Formula	Space group	System	Method	Remark	Result
GaAl<sub>2</sub>P<sub>3</sub>	P3m1	-	GGA-PBEsol	-	lattice constant a 3.861 Å; lattice constant c 9.455 Å; density 2.946 g/cm³; mean distance to the nearest neighbour 2.363 Å; shortest distance from Ga to its first shell of neighbours 2.359 Å; longest distance from Ga to its first shell of neighbours 2.363 Å
HfCoP	P-62m	-	GGA-PBEsol	without LO-TO splitting	highest zone-center phonon 420 cm⁻¹
Cs<sub>3</sub>TeO<sub>3</sub>F<sub>3</sub>	R3	-	r²SCAN	-	volume 21.6 Å³ per atom
La<sub>2</sub>YSn	P4/mmm	-	HSE06	-	bulk modulus 46 GPa
ordered Mg<sub>0.4</sub>Zn<sub>0.6</sub>S<sub>0.6</sub>Te<sub>0.4</sub>	R3m	at the lattice parameters of Cd<sub>2</sub>Zn<sub>3</sub>S<sub>3</sub>Te<sub>2</sub>	HSE06	-	calculated smallest direct gap 1.193 eV
BaSnN	P4<sub>2</sub>/mmc	-	optB86b-vdW	-	density of states within about 0.2 eV of the Fermi level 0.551 states/eV per atom
Ba<sub>2</sub>N<sub>2</sub>H	C2/c	-	r²SCAN	-	lowest optical phonon at the zone centre (negative if imaginary) 64.57 cm⁻¹
NbRu<sub>2</sub>Fe	I4/mmm	-	GGA-PBEsol	-	magnetic moment 1.13 μB per atom
Cs<sub>2</sub>BiSbN<sub>2</sub>	Cm	-	HSEsol	-	volume 37.0 Å³ per atom
Ta<sub>2</sub>S<sub>5</sub>	Cmmm	-	r²SCAN	-	formation energy -0.78 eV per atom
Ga3AlPAs3	Pmm2	+0.5% biaxial strain in the (001) plane	GFN1-xTB (tight binding)	-	volume 23.2 Å³ per atom
ScAlN2	Cm	on the lattice of ScGaN2	HISS	without LO-TO splitting	highest zone-center phonon 745 cm⁻¹